Calculated properties

Q: What does DFT (r2SCAN) give for the (010) surface of CrVO4-type InPO4 (Cmcm) (ending in half a plane of In over 2 O)?
A: The isotropic part of the surface stress tensor (positive for tension) is 0.1 N/m.

Task: estimate the DFT (r2SCAN) result for the (101) surface of hafnium platinum indium antimonide Hf2Pt2InSb (I-42d, no. 122) (outermost layer HfSb, subsurface Pt, from the bulk band edges).
Answer: IP 4.30 eV

Q: What does r2SCAN with HSE06 band edges give for a hydrogen interstitial in Na2Li(NH2)3 (P42/m, no. 84)?
A: The (-/+) CTL above the VBM is 3.21 eV and the (-/+) CTL below the CBM is 0.78 eV.

Q: What does DFT (r2SCAN) give for the interchange of one Ca atom and one Mg atom in CaMgGeO4 olivine (charge: 0)?
A: The energy required to interchange two atoms on nearby lattice sites is 0.79 eV.

Q: What does DFT (r2SCAN) give for the (001) surface of Sr-Pd-In compound Sr2Pd2In (C2/c, no. 15) (outermost layer a half layer of In, subsurface Sr)?
A: The average surface energy is 0.86 J/m^2 and the average of the principal surface stresses (mean of both faces, tension positive) is 1.0 N/m.

Task: estimate the r2SCAN+rVV10 result for a disordered solid solution of GaTe1−xSex (x = 0.114) (P63/mmc, no. 194).
Answer: atomic volume 29.8 A^3/atom

Q: What does hybrid DFT (HSE06) give for RbSbBrF3(1-10) (P-1, no. 2) (outermost layer F, subsurface Sb, from the bulk band edges)?
A: The EA is 1.97 eV.

Q: What does DFT (r2SCAN) give for the (10-10) surface of gadolinium zinc germanide Gd2Zn6Ge3 (P-62m, no. 189) (outermost layer Ge, subsurface Gd)?
A: The specific surface energy is 1.18 J/m^2.

Task: estimate the hybrid DFT (HSE06) result for niobium on the zinc site in Ba3ZnNb2O9 (barium zinc niobate) (P-3m1, no. 164).
Answer: (2+/3+) CTL above the VBM 3.72 eV, (2+/3+) CTL below the CBM 0.63 eV, (0/2+) CTL above the VBM 3.85 eV and (0/2+) CTL below the CBM 0.50 eV

Q: What does DFT (r2SCAN) give for the (101) surface of Ba-Sr compound Ba5Sr4 (I4/mmm, no. 139) (outermost layer Ba2Sr, subsurface Ba2Sr)?
A: The workfunction is 2.37 eV.

Q: What does r2SCAN with HSE06 band edges give for a nitrogen-on-oxygen substitution in CaZr(SO4)3 (R3c, no. 161) (18b site (0.19, 0.45, 0.32))?
A: The photoluminescence linewidth at room temperature for recombination of a conduction-band electron with the defect in charge state 0 is 0.88 eV.

Q: What does DFT (r2SCAN) give for a hole trapped by its own lattice distortion in CdAl4As4Se (R3m, no. 160) (remark: no self-trapped carrier was found)?
A: The energy gain of the trapped state over the delocalized state is 0.00 eV.

Q: What does DFT (r2SCAN) give for the (11-20) surface of lanthanum manganese aluminum sulfide La3MnAlS7 (P63, no. 173) (outermost layer La, subsurface LaS2, from the bulk band edges)?
A: The IP is 4.09 eV.

Q: What does DD-RSH-CAM give for an arsenic interstitial in leiteite (zinc metaarsenite)?
A: The (+/3+) CTL above the VBM is 1.97 eV, the (+/3+) CTL below the CBM is 4.04 eV, the (0/+) CTL above the VBM is 3.58 eV, the (0/+) CTL below the CBM is 2.43 eV, the (-/0) CTL above the VBM is 3.63 eV and the (-/0) CTL below the CBM is 2.39 eV.

Task: estimate the DD-RSH-CAM result for a vacant sulfur site in bismuth indium sulfide Bi3In5S12 (C2/m, no. 12) (4i position, fractional coordinates 0.19, 0, 0.35) (remark: further charges may be stable).
Answer: (0/2+) CTL above the VBM 1.71 eV and (0/2+) CTL below the CBM 0.53 eV

Task: estimate the r2SCAN with HSE06 band edges result for bismuth on the vanadium site in tetragonal scheelite bismuth vanadate (remark: further charges may be stable).
Answer: free-to-bound emission linewidth at room temperature (hole capture in charge state -1) 0.56 eV